TiNb2Mo (Fm-3m, #225), (110)-oriented surface, 9.1 Å film | HISS | E_vac − EF 4.55 eV
TaCo2Ni, (100)-oriented film, about 9 Å thick, with Cu for the outermost Co | HISS (remark: doubtful) | E_vac − EF 4.46 eV
W7Co6 (R-3m, #166), (10-11)-oriented surface, 12.2 Å film | HSE06 hybrid DFT | E_vac − EF 4.69 eV
Fe3AlGe (R-3m, #166), (10-11)-oriented surface, 8.4 Å film | DFT (PBEsol) | E_vac − EF 4.48 eV
ordered Mg0.8Zn0.2In (P-1, #2), (100)-oriented surface, 10.1 Å film | r2SCAN meta-GGA | E_vac − EF 3.79 eV
WAs (I41md, #109), (110)-oriented surface, 7.1 Å film | r2SCAN meta-GGA | E_vac − EF 4.52 eV
ScTiCu4Al2 (I41/amd), (110) surface, 10.7 Å film | DFT (PBEsol) | E_vac − EF 4.21 eV
Rh5AgIn4 (P4/mmm, #123), (101)-oriented surface, 12.5 Å film | optB88-vdW | E_vac − EF 4.12 eV
Y2Mo2Ge2C, (100)-oriented film, about 9 Å thick (on the ordered crystal's own axes), with Nb for the outermost Mo | HSE06 hybrid DFT | E_vac − EF 3.41 eV
ordered Ba0.5Ca0.5AgZn (P-3m1, #164), (11-20)-oriented surface, 9.3 Å film | GAM | E_vac − EF 2.98 eV
MoIr2, (001)-oriented film, about 11 Å thick ({0001} on the underlying hexagonal axes), with Rh for the outermost Ir | vdW-DF2 | E_vac − EF 4.72 eV
RhPtPd4, (001) film, about 13 Å thick (on the ordered crystal's own axes), with Ni for the outermost Pd | r2SCAN meta-GGA (remark: doubtful) | E_vac − EF 4.74 eV
Co3Cu (R-3m, #166), (11-20)-oriented surface, 6.1 Å film | HSE06 hybrid DFT (remark: doubtful: the cells may be in different spin or electronic states, so their differences needn't come from the stated change) | E_vac − EF 4.29 eV
LaPdAg2In4 (R-3m), (10-10) surface, 6.7 Å film | r2SCAN+SOC | E_vac − EF 3.99 eV
Bi2Sb2Te3 (R-3m, #166), (11-20)-oriented surface, 10.9 Å film | DFT (PBEsol) | E_vac − EF 4.37 eV
MoCr3Rh4 (I4/mmm, #139), (100)-oriented surface, 3.7 Å film | DFT (PBEsol) (remark: not the ground state) | E_vac − EF 4.79 eV